First-principles data

[PBE+D4] alpha-quartz SiO2 [P3121], Ga substituting for Si, 1 in 9: M_tot per cell = 1 μ_B, maximum site-projected spin moment = 0.197 μ_B
[PET-OMAD-S (machine-learned potential)] AlBN2, 2D slab (remark: doubtful: the cell and its end members may not have kept one structure): alloy formation energy referenced to the corresponding BN and AlN sheets = 280.6 meV per atom
[PBE+rVV10L] Pt3Se4Te2 [P3m1], 2D slab, 2 layers thick (remark: doubtful): WF = 4.80 eV
[DFT (LDA)] WReS2Te2 [Pm]: density of electronic states g(E) within roughly 0.2 eV on either side of the Fermi level = 0.439 states/eV per atom
[DFT (LDA)] Hf2CN [P-3m1], neutral C-site vacancy, 36-atom simulation cell, with respect to the elemental phases: formation energy = 0.89 eV
[DFT-PBE] TiHfCN [P4/mmm], (110) surface plane, film thickness 4.5 Å: density of electronic states g(E) within roughly 0.2 eV on either side of the Fermi level = 0.333 states/eV per atom
[DFT-PBEsol] ordered Ge0.25Si0.75O2 [Immm], Bi atom occupying a Ge lattice site, site fraction 1/4 (remark: doubtful): M_tot per cell = 0.926 μ_B
[RPBE] ordered CdS0.2Se0.8 [R3m] (remark: doubtful: it includes the strain energy of another functional's geometry): formation enthalpy = -0.63 eV per atom
[DFT-HSE06] PdF4 [I4_1md], (110) surface plane, film thickness 9.3 Å: calculated E_g (direct) = 1.584 eV
[revPBE] WC-type NbN, (11-20) surface plane, film thickness 5.9 Å: WF = 3.46 eV; vs measured: NbN (phase not stated): work function = 3.92 eV
[DFT-PBE] wurtzite InSb [P6_3mc], (10-10) surface plane, film thickness 12.1 Å: conduction band minimum below the vacuum level = 4.05 eV; vs measured: InSb (F-43m): electron affinity = 4.59 eV (300 K)
[PW91] GeTe [P6_3/mmc] (remark: doubtful): density of electronic states g(E) within roughly 0.2 eV on either side of the Fermi level = 0.125 states/eV per atom
[MACE-MPA-0 (machine-learned potential)] NiRu2Al3 [P-3m1]: formation enthalpy = -0.69 eV per atom
[DFT-PBEsol] NaCl-type CdS, (001) surface plane, film thickness 5.4 Å: calculated energy band gap = 0.85 eV; vs measured: bulk CdS (wurtzite, P63mc): band gap = 2.42 eV (at Γ)
[SevenNet-0 (machine-learned potential)] Hf4TiC2N3 [Cm], neutral N vacancy (site 1 of 3), 30-atom cell, from the pure elements: formation energy = 3.52 eV
[DFT (LDA)] AuSb2 [Pa-3], Pt atom occupying an Au lattice site, site fraction 1/8: density of electronic states g(E) within roughly 0.4 eV on either side of the Fermi level = 0.400 states/eV per atom